Calculated properties

* zircon (ZrSiO4), V_{Si}, charge 0, spin 1, about C1 symmetry, nucleus: O with 1 O at 1.20 Å, part of the defect and with the most spin: PBEsol on HSE06 geometries (remark: a lower, rearranged state exists; the state is in doubt) isotropic ¹⁷O hyperfine coupling a -18.1 MHz, axial ¹⁷O hyperfine coupling b (A∥ = a + 2b) 44.7 MHz, quadrupole coupling eQVzz/h of ¹⁷O -8.97 MHz, net spin on the atom (in its Voronoi cell) 0.977 electrons